Calculated properties

Q: What does ωB97M-V//ωB97X-D3(BJ) give for bond cleavage in isolated OsI⁻ to give Os + I⁻ (remark: not checked against measurements; includes a large, rough spin-orbit shift)?
A: The ΔE$_{diss}$(0 K) is 1.18 eV.

Q: What does CCSD(T)//ωB97X-D3(BJ) give for the reaction SbCl$_{3}$(OH$_{2}$)(g) → SbCl$_{2}$(OH$_{2}$)(g) + Cl(g) (remark: not checked against measurements)?
A: The bond cleavage energy at 0 K is 3.41 eV.

Task: estimate the rev-vdW-DF2 result for solid Ga(C4H10NO)(Me)2 (C4H10NO has SMILES CNCCC[O-]) (molecular crystal, space group P21, 2 formula units per primitive cell).
Answer: minimum intermolecular Ga–C distance 4.21 angstrom

Task: estimate the HSE06 ΔSCF on r2SCAN+rVV10 geometries result for a C atom (bonded to 3 H and Al; C-Al 1.99 Å) of intact adsorbed AlMe3 on amorphous HfO2 with 6.7 OH per nm² (coverage 0.84 per nm²) (remark: not checked against measurements; one small patch, and a learned potential made the glass; a bond of the surface opens).
Answer: C 1s binding energy shift relative to C bonded to 3 H and Al in gas-phase trimethylaluminum -1.45 eV